DFT results

PBEsol on HSE06 geometries predicts that the point defect Os<sub>Al</sub> in wurtzite AlN in P6<sub>3</sub>mc (charge +2, spin 1/2, about Cs symmetry, nucleus: Al with 4 N at 1.87 to 1.95 Å, 3.25 Å from the atom with the most spin, mean of 2 alike) has a quadrupole coupling eQVzz/h of ²⁷Al of 5.38 MHz and a net spin on the atom (in its Voronoi cell) of 0.008 electrons.